Compound, Space group, Theory, Remark, Formation energy [eV atom⁻¹], measured
Hf2VN3, Immm, DFT-LDA, doubtful: it includes the strain energy of another functional's geometry, -1.86, -
Mg6TeS5, "Pm, No. 6", r²SCAN, -, -1.53, -
MoO2Cl2, Pmc21, SCAN+rVV10, -, -1.66, MoO2Cl2 (phase not stated): formation enthalpy -173.1 kcal/mol
RbK3Na2Sb2, "P3m1, No. 156", r²SCAN-L, -, -0.55, -
Zr4C3P, Pm-3m, LAK, -, -0.88, -
TaNb2As5, "Cmc21, No. 36", DFT-LDA, doubtful: it includes the strain energy of another functional's geometry, -0.21, -
Ba2Zn2SiGe, "P-6m2, No. 187", GGA-PBEsol, -, -0.45, -
YCo3NiSn, "P2/m, No. 10", PET-OMat-S (machine-learned potential), -, -0.19, -
PbSn5S6, C2/m, MS-B86bl, doubtful: it includes the strain energy of another functional's geometry, -0.30, -
LiSn2I5, "C2, No. 5", DFT-LDA, doubtful: it includes the strain energy of another functional's geometry, -0.97, -
Ag3Te2, "P-3m1, No. 164", DFT-LDA, -, 0.10, -
ZrCoGe2Si2, "R3m, No. 160", AM05, -, -0.45, -
InSbSTe2, "C2/m, No. 12", HSE06+D3(BJ), -, -0.38, -
MgSe, P42/mnm, GGA-PBEsol, -, -1.19, "MgSe (rocksalt, Fm-3m): formation enthalpy -272.3 kJ/mol (298 K)"
Ca4CoCuAg2N2, "I4/mmm, No. 139", DFT-LDA, doubtful: it includes the strain energy of another functional's geometry, -0.57, -
ReFeB2, "Amm2, No. 38", r²SCAN, -, -0.21, -